Calculated properties

At the r²SCAN+rVV10 level, CuPtSe2 (P2_1/m) shows a crystallographic density Dx of 9.21 g cm⁻³, an E_compound − E_competing phases of 42 meV per atom, an atomisation energy per atom of 4.21 eV atom⁻¹ and a density of states at the Fermi level of 0.18 per eV per atom.

According to DFT (r2SCAN), NaCl-type AgI has a crystallographic density Dx of 6.78 g cm⁻³, an E_compound − E_competing phases of 40 meV per atom and an atomisation energy per atom of 2.33 eV atom⁻¹. When AgI (iodyrite, P63mc) is measured, the density is 5.7 g/cm³ (calculated from X-ray cell). When AgI (phase not stated) is measured, the cohesive energy is 453.23 kJ/mol (enthalpy of atomisation at 298.15 K).

According to r²SCAN+rVV10, Na2MgSc2Te5 (C2/m) has a crystallographic density Dx of 4.75 g cm⁻³, an E_compound − E_competing phases of 17 meV per atom and an atomisation energy per atom of 3.82 eV atom⁻¹.

At the r²SCAN+rVV10 level, SbSiSe4 (P-1) shows a crystallographic density Dx of 4.25 g cm⁻³, an E_compound − E_competing phases of 47 meV per atom and an atomisation energy per atom of 3.40 eV atom⁻¹.

According to DFT (r2SCAN), CuMgO2 (C2) has a crystallographic density Dx of 5.19 g cm⁻³ and an atomisation energy per atom of 4.64 eV atom⁻¹.

According to r²SCAN+rVV10, Cu5InSe4 (P1) has a crystallographic density Dx of 6.33 g cm⁻³, an E_compound − E_competing phases of 32 meV per atom, an atomisation energy per atom of 3.68 eV atom⁻¹ and a density of states at the Fermi level of 0.00 per eV per atom.

According to DFT (r2SCAN), Ru3O4 (P2/m) has a crystallographic density Dx of 7.89 g cm⁻³, an E_compound − E_competing phases of 76 meV per atom, an atomisation energy per atom of 5.27 eV atom⁻¹ and a density of states at the Fermi level of 0.44 per eV per atom.

At the r²SCAN+rVV10 level, PtGa2Te4 (P2_1/m) shows a crystallographic density Dx of 6.97 g cm⁻³, an atomisation energy per atom of 3.60 eV atom⁻¹ and a density of states at the Fermi level of 0.086 per eV per atom.

According to DFT (r2SCAN), YTiN (P-42_1m) has a crystallographic density Dx of 5.09 g cm⁻³, an E_compound − E_competing phases of 46 meV per atom, an atomisation energy per atom of 5.87 eV atom⁻¹ and a density of states at the Fermi level of 0.41 per eV per atom.

According to DFT (r2SCAN), Ti2TaN2 (P4/nmm) has a crystallographic density Dx of 8.89 g cm⁻³, an E_compound − E_competing phases of 35 meV per atom, an atomisation energy per atom of 6.91 eV atom⁻¹ and a density of states at the Fermi level of 0.42 per eV per atom.

At the r²SCAN+rVV10 level, MoMn3As3 (C2/m) shows a crystallographic density Dx of 6.93 g cm⁻³, an atomisation energy per atom of 3.99 eV atom⁻¹ and a density of states at the Fermi level of 0.51 per eV per atom.

According to DFT (r2SCAN), TaMn2Fe6 (R-3) has a crystallographic density Dx of 8.94 g cm⁻³, an atomisation energy per atom of 4.63 eV atom⁻¹ and a density of states at the Fermi level of 0.63 per eV per atom.